First-principles data

Task: estimate the PET-OMAD-S+D3(BJ) (machine-learned potential) result for orthorhombic CdMgZn₂Se₂Te₂ [Cmm2].
Answer: formation enthalpy -0.53 eV/atom

Q: What does MACE-MPA-0 (machine-learned potential) give for Ta4Fe4BiSb3 [P-43m]?
A: The formation enthalpy is -0.06 eV/atom.

Q: What does PBE0 give for a neutral missing antimony atom in monoclinic CdSbS₂Br [C2/m] (supercell of 30 atoms)?
A: The computed largest E_g near the Fermi energy is 2.090 eV and the computed energy gap between occupied and unoccupied states is 0.000 eV.

Q: What does PBEsol give for the (100) face of monoclinic Sc₂InN₃ [C2/m] (t_film = 9.6 Å)?
A: The surface energy γ is 2.20 J/m2.

Task: estimate the HSE06@PBE result for the (110) face of theta-alumina (t_film = 11.3 Å).
Answer: ionisation energy 6.86 eV

Q: What does SevenNet-l3i5 (machine-learned potential) give for monoclinic Co₂Ni₂SiGe [Pm]?
A: The K_0 is 180 GPa.

Task: estimate the PET-MAD-S 1.6 (machine-learned potential) result for the (112̄0) face of rhombohedral In₅P₂As₃ [R3m] (t_film = 6.5 Å).
Answer: surface energy γ 0.68 J/m2

Task: estimate the PBEsol result for cadmium replacing lithium in rhombohedral NaLiTa₂O₆ [R3] (substitution level 1/4).
Answer: unit-cell edge length a 5.400 Å, c-axis length 13.70 Å, average distance from the dopant site to its 6 nearest neighbors 2.418 Å and atomic volume change ΔΩ/Ω_0 1.823 %

In the lab, bulk MgTi2O5 (pseudobrookite, Cmcm) shows a band gap of 3.4 eV.
Q: What does PBE give for the (001) surface of karrooite (MgTi2O5) [Cmcm] (10.1 Å film)?
A: The computed minimum vertical band gap is 2.584 eV.

Q: What does SevenNet-0 (machine-learned potential) give for the (001) face of orthorhombic manganese phosphide (t_film = 8.8 Å)?
A: The surface energy γ is 1.57 J/m2.

Task: estimate the r²SCAN+SOC result for bromine replacing sulfur (site 2 of 2) in rhombohedral Pb₄S₃Se [R3̄m] (substitution level 1/12) (remark: doubtful: it includes the strain energy of another functional's geometry).
Answer: substitution energy E_sub -0.12 eV

Q: What does PBEsol give for the (112̄0) face of trigonal NiAgIn [P3m1] (t_film = 4.4 Å)?
A: The mean density of states in a window of roughly ±0.2 eV centred on E_F is 0.655 states/eV per atom.

Task: estimate the PBEsol result for the (0001) face of rhombohedral LiFe₆Ge₄ [R3̄m] (t_film = 6.4 Å) (remark: doubtful).
Answer: magnetization M 1.00 μB per atom

Task: estimate the PBEsol result for V substituting for Sc in rock-salt ScN [Fm-3m] (1 in 16).
Answer: total spin moment per cell 0.344 Bohr magnetons and maximum local spin moment 0.286 Bohr magnetons

Q: What does MACE-MPA-0 (machine-learned potential) give for tetragonal scandium tantalate [I4₁md]?
A: The mean atomic volume is 12.2 Å^3/atom.

Q: What does PET-OMat-S (machine-learned potential) give for a neutral Au vacancy in Li2AuP [P-3m1] (under +1.2% of biaxial strain in the (0001) plane (on the ordered crystal's own axes), 72-atom cell, from the pure elements)?
A: The E_form is 0.65 eV.

Q: What does PBEsol give for monoclinic Ga₂Al₂SiO₈ [C2/m]?
A: The formation enthalpy is -2.60 eV/atom.

Q: What does PBE give for gallium replacing tin in rhombohedral SnGe₂Si₅ [R3m] (substitution level 1/4)?
A: The computed energy gap between occupied and unoccupied states is 0.000 eV.

Experimentally, bulk Ga2S3 (Cc) has a band gap of 2.8 eV.
Task: estimate the PBEsol result for the (010) face of α′-gallium(III) sulfide [Cc] (t_film = 9.6 Å).
Answer: computed bandgap 1.91 eV

Task: estimate the PBE result for monoclinic Ga₂AlSb₃ [Cm].
Answer: computed energy gap between occupied and unoccupied states 0.047 eV

Q: What does LDA give for the (100) face of tetragonal MnGaSn [P4/nmm] (t_film = 4.0 Å)?
A: The average nearest-neighbor distance is 2.519 Å, the film thickness t from the outermost nuclear positions is 2.985 Å and the shortest interatomic distance d_min is 2.432 Å.

Task: estimate the LDA result for orthorhombic TaW [Cmme].
Answer: mean density of states in a window of roughly ±0.2 eV centred on E_F 0.706 states/eV per atom and average Fermi velocity 5.889 10⁵ m/s

Q: What does LDA give for an atomically thin sheet of monoclinic Bi₃SbSeTe₅ [Cm] (3 monolayers) (remark: doubtful)?
A: The ionisation energy is 4.93 eV.

Task: estimate the LDA result for O substituting for N (site 6 of 6) in Hf2Zr3TiN6 [P3m1] (16.7% O).
Answer: mean density of states in a window of roughly ±0.4 eV centred on E_F 0.351 states/eV per atom

Q: What does vdW-DF2 give for trigonal Pt₄Se₄TeS₃ [P3m1]?
A: The mean density of states in a window of roughly ±0.4 eV centred on E_F is 0.222 states/eV per atom.

Q: What does HSE06@PBE give for the (112̄0) face of trigonal Al₂PAs [P3m1] (t_film = 7.9 Å)?
A: The ionisation energy is 6.08 eV.

Task: estimate the PBEsol result for the (100) face of orthorhombic WFeCo₂P₂ [Pmn2₁] (t_film = 3.6 Å).
Answer: average nearest-neighbor distance 2.276 Å, film thickness t from the outermost nuclear positions 2.282 Å and shortest interatomic distance d_min 2.188 Å

Q: What does PBEsol+D3(BJ) give for a neutral magnesium self-interstitial in cubic rubidium magnesium hydride (40-atom simulation cell, with respect to the elemental phases) (remark: doubtful: it includes the strain energy of another functional's geometry)?
A: The E_form is 5.00 eV.

Q: What does PBEsol give for the (100) face of monoclinic Ba₂Ni₅Ge₄ [C2/m] (t_film = 16.2 Å)?
A: The surface energy γ is 1.08 J/m2.

Task: estimate the HSE06 result for a neutral missing tin atom in orthorhombic HfSnO₄ [Cmmm] (24-atom supercell at +3% (001) epitaxial strain, {001} in tetragonal indexing).
Answer: computed largest E_g near the Fermi energy 1.942 eV, computed energy gap between occupied and unoccupied states 0.104 eV, total spin moment per cell 4 Bohr magnetons and maximum local spin moment 0.708 Bohr magnetons

Task: estimate the PBE result for trigonal HfZrVN₃ [P3m1] (remark: doubtful).
Answer: unit-cell edge length a 3.163 Å and c-axis length 7.553 Å

Q: What does PBE give for rhombohedral Ge₃Sn₂SiN₈ [R3̄m]?
A: The polycrystalline longitudinal elastic wave velocity v_l is 7.589 km s⁻¹, the speed of sound (shear waves, polycrystal) is 4.426 km s⁻¹ and the Debye temperature derived from elastic moduli is 656.6 K.